Computed values

We ran BEEF-vdW on rescaled rev-vdW-DF2 geometries on O substituted for one Mo atom 4.6 Å beneath the Mo/Si-terminated tetragonal MoSi2(110) surface (O relaxes off the site) (remark: the same calculation in rev-vdW-DF2 missed its lab check on pure metals) and found that its substitution energy ΔE_sub (O reservoir: H2O gas minus H2, Mo reservoir: solid Mo) is 4.16 eV.
When substitutional Zn at the Cu site 3.5 Å below the Al-terminated θ-CuAl2(001) surface is calculated with rev-vdW-DF2 (remark: this method missed its lab check on pure metals), the formation energy of substitutional Zn on the Cu site (referenced to the elemental solids) is 0.63 eV.